KTaS$_3$ (potassium tantalum sulfide) (space group No. 221)
functional: PBEsol
density: 4.718 g/cm³
mean distance to the nearest neighbour: 2.604 Å
lattice constant a: 4.810 Å
mean distance from the S site to its 2 nearest neighbours: 2.405 Å

MAX-phase niobium gallium carbide
functional: PBEsol
density: 7.836 g/cm³
mean distance to the nearest neighbour: 2.329 Å
lattice constant a: 3.118 Å
lattice constant c: 13.47 Å
mean distance from the Nb site to its 3 nearest neighbours: 2.170 Å
experimental value: density = 7.73 g/cm³, a = 3.13 Å (H phase (Cr2AlC type))

SnOS (space group No. 198)
functional: PBEsol
density: 5.892 g/cm³
mean distance to the nearest neighbour: 2.296 Å
lattice constant a: 5.729 Å
mean distance from the Sn site to its 3 nearest neighbours: 2.116 Å
experimental value: SnOS (phase not stated): density = 5.31 g/cm³ (experimental, not X-ray)

palladium (Pd), +1.5% biaxial strain in the (001) plane
functional: PBEsol
density: 12.07 g/cm³
mean distance to the nearest neighbour: 2.730 Å
shortest distance from Pd to its first shell of neighbours: 2.730 Å
longest distance from Pd to its first shell of neighbours: 2.781 Å
strain normal to the (001) plane: -2.251 %
experimental value: unstrained Pd (cubic, Fm-3m): density = 12 g/cm³ (293 K)

KAlSi (space group F-43m)
functional: PBEsol
density: 2.114 g/cm³
mean distance to the nearest neighbour: 2.885 Å
lattice constant a: 6.664 Å
mean distance from the K site to its 4 nearest neighbours: 2.885 Å

thallium metal (Tl) (space group No. 194)
functional: r2SCAN
remark: doubtful
density: 11.22 g/cm³
experimental value: density = 11.85 g/cm³ (hcp, 298 K)

MoRuNiAl (space group P4mm)
functional: PBEsol
density: 8.985 g/cm³
mean distance to the nearest neighbour: 2.537 Å
lattice constant a: 2.804 Å
lattice constant c: 6.644 Å
mean distance from the Mo site to its 14 nearest neighbours: 2.796 Å

PtMg intermetallic (space group No. 198)
functional: PBEsol
density: 11.47 g/cm³
mean distance to the nearest neighbour: 2.635 Å
lattice constant a: 5.028 Å
mean distance from the Mg site to its 7 nearest neighbours: 2.693 Å
experimental value: a = 4.86 Å (B20)

TiPt$_2$ intermetallic (space group No. 65)
functional: PBEsol
density: 16.28 g/cm³
mean distance to the nearest neighbour: 2.717 Å
lattice constant a: 3.910 Å
lattice constant b: 11.83 Å
lattice constant c: 3.863 Å
mean distance from the Pt site to its 12 nearest neighbours: 2.760 Å

LiGa$_3$ intermetallic (space group No. 221)
functional: PBEsol
density: 5.634 g/cm³
mean distance to the nearest neighbour: 2.824 Å
lattice constant a: 3.994 Å
mean distance from the Ga site to its 12 nearest neighbours: 2.824 Å

NaAs$_3$ (sodium arsenide) (space group No. 166)
functional: PBEsol
density: 3.112 g/cm³
mean distance to the nearest neighbour: 2.447 Å
lattice constant a: 5.147 Å
lattice constant c: 17.29 Å
mean distance from the As site to its first shell of neighbours: 2.249 Å

aluminum(I) iodide (AlI) (space group No. 194)
functional: PBEsol
density: 4.010 g/cm³
mean distance to the nearest neighbour: 3.212 Å
lattice constant a: 4.142 Å
lattice constant c: 8.576 Å
mean distance from the Al site to its 6 nearest neighbours: 3.212 Å